formula; symmetry; method; result
Hf4GaC2Te; P-6m2; r2SCAN; DOS(E_F) (with SOC) 0.19 per eV per atom
barium indium iridium oxide Ba3InIr2O9; P63/mmc; r2SCAN; DOS(E_F) (with SOC) 0.27 per eV per atom
Mn2FeIr9 intermetallic; P4/mmm; r2SCAN; "DOS(E_F) (with SOC) 0.80 per eV per atom; E_coh with spin-orbit coupling 5.91 eV per atom"
Ti3TaCo2 intermetallic; P4/mmm; r2SCAN; "DOS(E_F) (with SOC) 0.70 per eV per atom; E_coh with spin-orbit coupling 5.37 eV per atom"
La2PdAu2; C2/m; r2SCAN; DOS(E_F) (with SOC) 0.55 per eV per atom
MnZnSn4; I4/mcm; r2SCAN; DOS(E_F) (with SOC) 0.49 per eV per atom
SrIn3Bi2; C2/m; r2SCAN+rVV10; DOS(E_F) (with SOC) 0.32 per eV per atom
lanthanum iridium germanide La4Ir7Ge6; Im-3m; r2SCAN; DOS(E_F) (with SOC) 0.42 per eV per atom
barium rhodium copper antimonide BaRhCuSb2; P4/nmm; r2SCAN; DOS(E_F) (with SOC) 0.44 per eV per atom
Y2PdPtGa4 intermetallic; Amm2; r2SCAN; DOS(E_F) (with SOC) 0.36 per eV per atom
ordered Sc2Ge0.75Si0.25Te; R-3m; r2SCAN; DOS(E_F) (with SOC) 0.14 per eV per atom
radium strontium osmium oxide Ra2SrOsO6; I4/m; r2SCAN; DOS(E_F) (with SOC) 0.41 per eV per atom
palladium platinum boride PdPt6B3; P1; r2SCAN; DOS(E_F) (with SOC) 0.38 per eV per atom
rubidium indium telluride RbInTe; Cmcm; r2SCAN+rVV10; DOS(E_F) (with SOC) 0.03 per eV per atom
ordered Ti2Sn0.5Si0.5C; P-6m2; r2SCAN; DOS(E_F) (with SOC) 0.41 per eV per atom
ordered Pt2Ge0.5Si0.5; P4/mmm; r2SCAN; DOS(E_F) (with SOC) 0.25 per eV per atom